{"compound": "monoclinic benzene (C6H6)", "system": "pressurized to 0.5 GPa", "method": "PET-OMAD-S+D3(BJ) (machine-learned potential)", "remark": "without LO-TO splitting", "highest-frequency Γ mode without LO–TO splitting [cm-1]": 3096}